Simulation summary

At the WC level, a (010) film of PtNiGeSi (about 12 Å thick, with Ru for the outermost Pt) shows a Fermi-level density of states of 0.488 states/eV per atom.

According to GGA-PBEsol, a film with its surfaces parallel to the (110) planes of WGeSi (about 14 Å thick, with Pt for the outermost Ge) has a Fermi-level density of states of 0.450 states/eV per atom.

At the GGA-PBEsol level, the CdMg$_3$ (0001) surface in P6$_3$/mmc (7.6 Å film) (remark: doubtful) shows a Fermi-level density of states of 0.354 states/eV per atom.

According to GGA-PBE, a (110) film of CoFe (about 12 Å thick, with Ti for the outermost Fe) has a Fermi-level density of states of 0.627 states/eV per atom, a DOS spin polarization near E$_F$ of -25.47 % and a max. atomic spin moment m$_s$ of 2.824 μB.

According to revPBE, rock salt HfC in Fm-3m has a Fermi-level density of states of 0.146 states/eV per atom.

At the revPBE level, a film with its surfaces parallel to the (111) planes of In (about 9 Å thick, with Sb for the outermost In) (remark: doubtful) shows a Fermi-level density of states of 0.387 states/eV per atom.

At the r²SCAN level, the Cr$_2$NiTe$_4$ (001) surface in C2/m (11.9 Å film) shows a Fermi-level density of states of 0.535 states/eV per atom, a DOS spin polarization near E$_F$ of 7.88 % and a max. atomic spin moment m$_s$ of 3.381 μB.

According to GGA-PBE, the NbScC$_2$ (11-20) surface in R-3m (6.4 Å film) has a Fermi-level density of states of 0.160 states/eV per atom.

According to r²SCAN, the LuS (10-10) surface in P6$_3$/mmc (12.5 Å film) has a Fermi-level density of states of 0.612 states/eV per atom.

According to LDA, a 2D form of NbSSe in P6$_3$mc (2 layers) has a Fermi-level density of states of 0.971 states/eV per atom.

According to LDA, a sheet of 1T-PtSe2 in P-3m1 (3 layers) has a Fermi-level density of states of 0.202 states/eV per atom.

At the GGA-PBEsol level, the In$_3$Cd (0001) surface in P6$_3$/mmc (5.4 Å film) (remark: doubtful) shows a Fermi-level density of states of 0.333 states/eV per atom.